First-principles data

With r²SCAN+SOC, we obtain for RbZn5 (P6/mmm) an energy of formation of 0.10 eV per atom.
With GGA-PBEsol, we obtain for TiCu3S4 (I-42m) an energy of formation of -0.63 eV per atom.
With GGA-PBEsol, we obtain for ordered MgZn0.25Cd0.75Ga (P-43m) an energy of formation of 0.00 eV per atom.
Calculations on AuCNS (R3m) with PET-MAD-S 1.6 (machine-learned potential) yield an energy of formation of 0.41 eV per atom.
Calculations on ordered Mg0.5Cd0.5S0.75Te0.25 (R3m) with revTPSS (remark: doubtful: it includes the strain energy of another functional's geometry) yield an energy of formation of -0.85 eV per atom.
With BEEF-vdW, we obtain for ordered In0.5Al0.25Ga0.25Te (I-42m) an energy of formation of -0.37 eV per atom.
Calculations on SiGe (Imm2) with GGA-PBEsol yield an energy of formation of 0.01 eV per atom.
With PET-OMAD-S (machine-learned potential), we obtain for In2Mg (P-62m) an energy of formation of -0.05 eV per atom.
Calculations on InAgPdMg (F-43m) with SCAN yield an energy of formation of -0.47 eV per atom.
With DFT-LDA, we obtain for BeCd3SeTe3 (Pmm2) an energy of formation of -0.37 eV per atom.
Calculations on SnPb2STe2 (P3m1) with r²SCAN+rVV10 yield an energy of formation of -0.48 eV per atom.
With PET-MAD-S 1.6 (machine-learned potential), we obtain for ordered LuTa0.5Nb0.5Se4 (P2) an energy of formation of -1.24 eV per atom.